First-principles data

Crystal, Symmetry, Theory, Formation enthalpy [eV/atom]
YSb3S6, "P2_1/m, #11", r2SCAN+rVV10, -0.8
Na3Sr2OsO6, "C2/m, #12", DFT (r2SCAN), -2.0
TaRu, "Pmma, #51", DFT (r2SCAN), -0.4
La6Bi5Te, "C2/m, #12", r2SCAN+rVV10, -1.4